Computed values

compound  symmetry  case  theory  remark  net magnetic moment [μB/atom]
Fe-Ir compound Fe₃Ir  #59  -  DFT (PBEsol)  doubtful  0.0
Mn2AuC  R-3m  (11-20) surface, 7.2 Å film  HSE06 hybrid DFT  -  1.7